crystal	space group	system	functional	remark	average Fermi velocity [×10⁵ m/s]
CdTi$_2$	I4/mmm, no. 139	geometry optimized at the r²SCAN level	LAK	-	4.32
Sn$_6$Zn$_3$Ca$_2$	Cmcm, no. 63	relaxed using the r2SCAN functional, c the shortest axis and b the longest	HSE06	-	7.73
LiCo6Ge6	P6/mmm	r2SCAN structure	r²SCAN + spin-orbit coupling	-	4.40
barium	Im-3m, no. 229	geometry optimized at the r²SCAN level	LAK	the structure isn't fully relaxed	4.43